Calculated properties

Compound & System & Theory & Remark & Result \\
\hline
transition state 2 for aqueous-phase rupture of the Si–O bond by H₂O with H2SO4 assistance in a Si(OSiH3)F2-OSiH3 cluster representing SiO2 & 3 further explicit waters, etchant at 1 mol/L, its parts already together, associative path; at this point: 2 H transfers & B3LYP-D4/C-PCM & - & Si-O distance (bond to the leaving group) 1.780 Å; magnitude of the imaginary frequency 493 cm-1 \\
gas-phase abstraction Rh(C2H4)2(acac) + H → Rh(CH3C(O)CHC(CH2)O)(C2H4)2 + H2 & acac: acetylacetonate & ωB97X-D3(BJ) & - & reaction entropy at 298 K and 1 bar 18.3 J/(mol K); zero-point contribution to the reaction enthalpy -8.4 kJ/mol \\
gas-phase oxidative addition Ir(EtCp) + SiH2Cl2 → Ir(SiH2Cl)(EtCp)Cl & - & ωB97X-D3(BJ) & - & reaction entropy at 298 K and 1 bar -193.3 J/(mol K); zero-point contribution to the reaction enthalpy 7.3 kJ/mol \\
reaction H2* → 2 H* on Al/Sc-terminated Al3Sc(111) precovered with 13.8 N per nm² & lateral cell area: 1.16 nm² & optB88-vdW//rev-vdW-DF2 & the same calculation in rev-vdW-DF2 missed its lab check on clean surfaces' barriers; the surface itself rearranges; the layer rearranges into a lower form than its reference; counts from the reactant's rearranged layer; the layer is metastable & activation barrier from the adsorbed reactant 0.81 eV; reverse activation barrier from the separately adsorbed products 2.32 eV \\
rearranged form of bare C54-TiSi2(001), after adsorbing 0.6 Cl per nm² & reaction Cl(g) → Cl(surface), A = 1.57 nm² per surface cell & r²SCAN+rVV10 & not checked against measurements; a rebuilt layer, which a real surface needn't reach & mean reaction energy (from zero up to this coverage) -4.23 eV \\
surface reaction AlH(CH3)2Cl(ads) + TiCl3(ads) → Al(CH3)2Cl(ads) + TiHCl3(ads) on Al-terminated Al3Ti(110) & - & rev-vdW-DF2 & this method puts whole depositions too far uphill; an adsorbate has partly split & reaction energy (each species adsorbed separately) -0.22 eV \\
HfF4(100) with one added HfF4 unit & reaction Hf(CH3)* + F* + CH4(g) → Hf(CH3)2* + HF(g) at the added Hf atom (originally bonded to 6 F), 1.52 nm² cell & ωB97M-V//r²SCAN+rVV10 & not checked against measurements & reaction energy of the ligand's uptake 2.37 eV \\
ZB GaAs & vanadium replacing Ga, spin magnetic moments of 2 and 3 μB in charge states 0 and -1, respectively & DD-r²SCAN & such values missed their lab check & emission width at 0 K (hole capture at charge -1) 0.12 eV \\